First-principles data

We ran HSE06 + SOC on hole carriers in AuSiP (R3m, #160) and found that its Seebeck coefficient at room temperature and a carrier concentration of 1e+18 cm⁻³ is 732 μV/K, its Seebeck coefficient at room temperature and a carrier concentration of 1e+19 cm⁻³ is 534 μV/K, its Seebeck coefficient at room temperature and a carrier concentration of 1e+20 cm⁻³ is 337 μV/K and its Seebeck coefficient at room temperature and a carrier concentration of 1e+21 cm⁻³ is 147 μV/K.
We ran r2SCAN + SOC on free carriers (electrons) in Li$_2$BF$_5$ (I4$_1$/amd, #141) and found that its Seebeck coefficient at room temperature and a carrier concentration of 1e+18 cm⁻³ is -450 μV/K, its Seebeck coefficient at room temperature and a carrier concentration of 1e+19 cm⁻³ is -256 μV/K, its Seebeck coefficient at room temperature and a carrier concentration of 1e+20 cm⁻³ is -94 μV/K and its Seebeck coefficient at room temperature and a carrier concentration of 1e+21 cm⁻³ is -22 μV/K.
When free carriers (electrons) in HgKAs (P6$_3$/mmc, #194) is calculated with r2SCAN + SOC (remark: The undoped crystal's own electrons and holes change the coefficient by 10 μV/K or more up to 10¹⁹ per cm³ at 300 K, up to 10¹⁹ at 600 K and up to 10²⁰ at 900 K, and the second set's often at heavier doping and lower temperature too. Those values hang on the gap, and on giving electrons and holes the same relaxation time. r2SCAN usually makes a gap too narrow. HSE06 gives these bands a gap of 0.18 eV), the Seebeck coefficient at room temperature and a carrier concentration of 1e+18 cm⁻³ is -83 μV/K, the Seebeck coefficient at room temperature and a carrier concentration of 1e+19 cm⁻³ is -113 μV/K and the Seebeck coefficient at room temperature and a carrier concentration of 1e+20 cm⁻³ is -53 μV/K.
We ran HSE06 + SOC on electrons in CdUO4 (Cmmm) and found that its Seebeck coefficient at room temperature and a carrier concentration of 1e+18 cm⁻³ is -791 μV/K, its Seebeck coefficient at room temperature and a carrier concentration of 1e+19 cm⁻³ is -593 μV/K, its Seebeck coefficient at room temperature and a carrier concentration of 1e+20 cm⁻³ is -396 μV/K and its Seebeck coefficient at room temperature and a carrier concentration of 1e+21 cm⁻³ is -209 μV/K.
We ran r2SCAN + SOC on hole carriers in Ba$_2$OSe (P4/nmm, #129) and found that its Seebeck coefficient at room temperature and a carrier concentration of 1e+18 cm⁻³ is 644 μV/K, its Seebeck coefficient at room temperature and a carrier concentration of 1e+19 cm⁻³ is 446 μV/K, its Seebeck coefficient at room temperature and a carrier concentration of 1e+20 cm⁻³ is 254 μV/K and its Seebeck coefficient at room temperature and a carrier concentration of 1e+21 cm⁻³ is 93 μV/K.
When hole carriers in Ag$_2$Ba$_2$TeSF$_2$ (P4mm, #99) is calculated with HSE06 + SOC, the Seebeck coefficient at room temperature and a carrier concentration of 1e+18 cm⁻³ is 502 μV/K, the Seebeck coefficient at room temperature and a carrier concentration of 1e+19 cm⁻³ is 305 μV/K, the Seebeck coefficient at room temperature and a carrier concentration of 1e+20 cm⁻³ is 118 μV/K and the Seebeck coefficient at room temperature and a carrier concentration of 1e+21 cm⁻³ is 44 μV/K.
We ran HSE06 + SOC on hole carriers in BeSiAsP (I2$_1$2$_1$2$_1$, #24) and found that its Seebeck coefficient at room temperature and a carrier concentration of 1e+18 cm⁻³ is 468 μV/K, its Seebeck coefficient at room temperature and a carrier concentration of 1e+19 cm⁻³ is 278 μV/K, its Seebeck coefficient at room temperature and a carrier concentration of 1e+20 cm⁻³ is 126 μV/K and its Seebeck coefficient at room temperature and a carrier concentration of 1e+21 cm⁻³ is 43 μV/K.
We ran r2SCAN + SOC on hole carriers in GaPt$_5$P (P4/mmm, #123) (remark: The undoped crystal's own electrons and holes change the coefficient by 10 μV/K or more up to 10²⁰ per cm³ at 300 K, up to 10²¹ at 600 K and up to 10²¹ at 900 K, and the second set's often at heavier doping and lower temperature too. Those values, of which some even have their sign reversed, hang on the overlap, and on giving electrons and holes the same relaxation time. r2SCAN can close a real gap. HSE06 gives these bands no gap) and found that its Seebeck coefficient at room temperature and a carrier concentration of 1e+18 cm⁻³ is 0 μV/K, its Seebeck coefficient at room temperature and a carrier concentration of 1e+19 cm⁻³ is 1 μV/K, its Seebeck coefficient at room temperature and a carrier concentration of 1e+20 cm⁻³ is 1 μV/K and its Seebeck coefficient at room temperature and a carrier concentration of 1e+21 cm⁻³ is 5 μV/K.